DFT results

PBE+D3(BJ) gives hexagonal PtSSe (P6_3mc) a density of 8.618 g/cm³ and a mean distance to the nearest neighbour of 2.445 Å. r²SCAN predicts that Y3CuAg2Mg3 (Amm2) has a density of 5.021 g/cm³, a mean distance to the nearest neighbour of 2.856 Å, a lattice constant a of 4.779 Å, a lattice constant b of 12.69 Å, a lattice constant c of 6.753 Å and a mean distance from the Cu site to its 8 nearest neighbours of 2.843 Å. GGA-PBEsol predicts that trigonal ordered Mg0.5Cd0.5Te (P3m1) has a density of 4.809 g/cm³, a mean distance to the nearest neighbour of 2.797 Å, a lattice constant a of 4.576 Å, a lattice constant c of 22.39 Å and a mean distance from the Te site to its 4 nearest neighbours of 2.801 Å. GGA-PBE predicts that Co4GeSi (P-6m2) has a density of 8.370 g/cm³, a mean distance to the nearest neighbour of 2.328 Å, a lattice constant a of 3.944 Å, a lattice constant c of 4.956 Å and a mean distance from the Co site to its first shell of neighbours of 2.523 Å. GGA-PBE gives ZrTi3O8 (Cm) (at 20 GPa) a density of 4.774 g/cm³, a mean distance to the nearest neighbour of 1.882 Å, a shortest distance from O to its first shell of neighbours of 1.783 Å, a longest distance from O to its first shell of neighbours of 2.269 Å and a change in volume of -18.49 %. GGA-PBEsol gives monoclinic Li3Ag5O4 (C2/m) a density of 6.031 g/cm³, a mean distance to the nearest neighbour of 1.904 Å, a lattice constant a of 10.23 Å, a lattice constant b of 6.382 Å, a lattice constant c of 7.268 Å and a β of the conventional cell of 133.6 °. GGA-PBE predicts that cubic CaSO4 (F-43m) has a density of 1.456 g/cm³, a mean distance to the nearest neighbour of 1.608 Å, a lattice constant a of 8.532 Å and a mean distance from the Ca site to its 4 nearest neighbours of 2.207 Å. In the lab, CaSO4 (anhydrite, Cmcm) shows a density of 2.98 g/cm³ (from specific gravity). r²SCAN predicts that rhombohedral ordered AlP0.6Sb0.4 (R3m) has a density of 3.280 g/cm³, a mean distance to the nearest neighbour of 2.443 Å, a lattice constant a of 4.064 Å, a lattice constant c of 50.05 Å and a mean distance from the Al site to its 4 nearest neighbours of 2.497 Å. GGA-PBEsol predicts that fcc Mo has a density of 10.23 g/cm³, a mean distance to the nearest neighbour of 2.803 Å, a lattice constant a of 3.964 Å and a shortest distance from Mo to another atom of 2.803 Å. As measured, Mo (bcc, Im-3m) has a density of 10.2 g/cm³ (298 K). r²SCAN predicts that trigonal HfSiO4 (P321) has a density of 3.745 g/cm³, a mean distance to the nearest neighbour of 1.745 Å, a lattice constant a of 5.309 Å, a lattice constant c of 9.830 Å and a mean distance from the Hf site to its 4 nearest neighbours of 1.930 Å. Measurements on HfSiO4 (tetragonal, I41/amd) find a density of 7 g/cm³ (298 K). GGA-PBEsol predicts that β-Ti has a density of 4.806 g/cm³, a mean distance to the nearest neighbour of 2.780 Å, a lattice constant a of 3.210 Å and a shortest distance from Ti to another atom of 2.780 Å. Experiment gives it a density of 4.35 g/cm³ (β, high-temperature phase, first solid formed on freezing) and a = 3.33 Å (β (bcc)). GGA-PBEsol gives rhombohedral Li4In2GaAs (R-3m) a density of 4.843 g/cm³, a mean distance to the nearest neighbour of 2.730 Å, a lattice constant a of 4.593 Å, a lattice constant c of 22.64 Å and a mean distance from the As site to its 8 nearest neighbours of 2.752 Å. GGA-PBEsol predicts that fcc Ir (Fm-3m) has a density of 22.74 g/cm³, a mean distance to the nearest neighbour of 2.708 Å, a lattice constant a of 3.829 Å and a mean distance from the Ir site to its 12 nearest neighbours of 2.708 Å. As measured, Ir (Fm-3m) has a density of 22.4 g/cm³ (from specific gravity) and a = 3.83 Å. GGA-PBE predicts that trigonal CdMg2O3 (P3m1) has a density of 4.232 g/cm³, a mean distance to the nearest neighbour of 2.020 Å, a lattice constant a of 3.356 Å, a lattice constant c of 8.408 Å and a mean distance from the Mg site to its 4 nearest neighbours of 2.021 Å. GGA-PBEsol gives NaMgPt4 (P-6) a density of 14.85 g/cm³, a mean distance to the nearest neighbour of 2.755 Å, a lattice constant a of 4.801 Å, a lattice constant c of 4.636 Å and a mean distance from the Na site to its 12 nearest neighbours of 2.804 Å. GGA-PBEsol predicts that elpasolite Cs2AgSbCl6 (biaxial ε_∥ = +1%, (110) plane) has a density of 3.950 g/cm³, a mean distance to the nearest neighbour of 2.853 Å, a shortest distance from Cs to its first shell of neighbours of 3.697 Å, a longest distance from Cs to its first shell of neighbours of 3.773 Å and a strain normal to the (110) plane of -1.048 %. LDA predicts that Ba2ZrTiO6 (P4/mmm) has a density of 6.359 g/cm³, a mean distance to the nearest neighbour of 2.152 Å, a lattice constant a of 4.064 Å, a lattice constant c of 8.059 Å and a mean distance from the Ba site to its 4 nearest neighbours of 2.802 Å. GGA-PBE gives hexagonal Cr3Co3Bi2 (P-6m2) a density of 10.17 g/cm³, a mean distance to the nearest neighbour of 2.472 Å, a lattice constant a of 5.777 Å, a lattice constant c of 4.242 Å and a mean distance from the Co site to its 6 nearest neighbours of 2.542 Å. LDA predicts that ReSeO6 (P6/mmm) has a density of 5.365 g/cm³, a mean distance to the nearest neighbour of 1.858 Å, a lattice constant a of 7.184 Å, a lattice constant c of 7.503 Å and a mean distance from the Re site to its 6 nearest neighbours of 1.848 Å. GGA-PBE gives Mo3Co8Al (R3m) a density of 9.026 g/cm³, a mean distance to the nearest neighbour of 2.452 Å, a lattice constant a of 4.677 Å, a lattice constant c of 22.91 Å and a mean distance from the Mo site to its 16 nearest neighbours of 2.771 Å. GGA-PBEsol gives cubic C (Fd-3m) (biaxial ε_∥ = +1.2%, (001) plane) a density of 3.490 g/cm³, a mean distance to the nearest neighbour of 1.548 Å, a shortest distance from C to its first shell of neighbours of 1.548 Å, a longest distance from C to its first shell of neighbours of 1.548 Å and a strain normal to the (001) plane of -0.314 %. Measurements on unstrained C (diamond, Fd-3m) find a density of 3.53 g/cm³ (298 K). GGA-PBE predicts that Rb2TaNbO6 (Fm-3m) has a density of 6.662 g/cm³, a mean distance to the nearest neighbour of 2.203 Å, a lattice constant a of 8.139 Å and a mean distance from the Rb site to its 12 nearest neighbours of 2.878 Å. r²SCAN gives hexagonal TaNbVN3 (P-6m2) (P-6m2 ordered phase, 14% dissimilar pairs) a density of 10.01 g/cm³, a mean distance to the nearest neighbour of 2.162 Å, a lattice constant a of 2.891 Å and a lattice constant c of 16.81 Å. GGA-PBEsol gives L12 Fe3Ga (Pm-3m) (biaxial ε_∥ = -1.5%, (001) plane) a density of 8.383 g/cm³, a mean distance to the nearest neighbour of 2.520 Å, a shortest distance from Ga to its first shell of neighbours of 2.520 Å, a longest distance from Ga to its first shell of neighbours of 2.569 Å and a strain normal to the (001) plane of 2.280 %.